Simulation summary

## V5Cr in P63/mmc, (10-10) surface, 8.5 Å film
SevenNet-0 (machine-learned potential) results
surface energy: 2.53 J/m2

## Rh<sub>6</sub>IrFe<sub>2</sub>(001) slab in C2/m, d<sub>slab</sub> = 12.9 Å
CHGNet 0.3.0 (machine-learned potential) results
surface energy: 1.39 J/m2

## Pt<sub>2</sub>CoFe(110) slab in Pmmm, d<sub>slab</sub> = 8.7 Å
PET-OMat-S (machine-learned potential) results
surface energy: 1.73 J/m2

## AlCo<sub>2</sub>Ti(100) slab in Imm2, d<sub>slab</sub> = 9.2 Å
LDA results
remark: doubtful: it includes the strain energy of another functional's geometry
surface energy: 2.80 J/m2

## Al<sub>3</sub>TiZr<sub>2</sub>(10-10) slab in P6<sub>3</sub>/mmc, d<sub>slab</sub> = 4.7 Å
PET-MAD-S 1.6 (machine-learned potential) results
surface energy: 1.73 J/m2

## LaCa<sub>4</sub>Se<sub>5</sub>(110) slab in I4/mmm, d<sub>slab</sub> = 8.9 Å
HISS results
remark: doubtful: it includes the strain energy of another functional's geometry
surface energy: 0.45 J/m2

## ZnRh<sub>3</sub>Cr<sub>2</sub>(101) slab in P4/mmm, d<sub>slab</sub> = 11.3 Å
optB86b-vdW results
remark: doubtful: it includes the strain energy of another functional's geometry
surface energy: 2.26 J/m2

## Pd8AuSn2 in Immm, (001) surface, 12.0 Å film
MACE-MPA-0 (machine-learned potential) results
surface energy: 1.33 J/m2

## PtIrYSi<sub>2</sub>(100) slab in P4/nmm, d<sub>slab</sub> = 10.2 Å
PET-MAD-S 1.6 (machine-learned potential) results
surface energy: 1.80 J/m2

## Sc3Se2S in Immm, (001) surface, 5.7 Å film
MACE-MPA-0 (machine-learned potential) results
surface energy: 0.61 J/m2

## Co<sub>4</sub>ZrGe<sub>6</sub>(001) slab in I-42m, d<sub>slab</sub> = 4.3 Å
r2SCAN+rVV10 results
surface energy: 1.79 J/m2

## ZrCu<sub>2</sub>Na<sub>2</sub>S<sub>4</sub>(001) slab in C2/m, d<sub>slab</sub> = 19.5 Å
mBEEF results
remark: doubtful: it includes the strain energy of another functional's geometry
surface energy: 0.30 J/m2

## Co2PdNi in P-6m2, (11-20) surface, 7.7 Å film
EAM (force field) results
surface energy: 1.92 J/m2

## CrMo<sub>4</sub>V<sub>8</sub>(110) slab in C2/m, d<sub>slab</sub> = 7.6 Å
WC results
remark: doubtful: it includes the strain energy of another functional's geometry
surface energy: 3.38 J/m2

## Li<sub>3</sub>BrI<sub>2</sub>(100) slab in Imm2, d<sub>slab</sub> = 10.9 Å
r2SCAN results
surface energy: 0.17 J/m2

## NbRh3 in Pm-3m, (311) surface, 7.0 Å film
PBEsol results
surface energy: 3.12 J/m2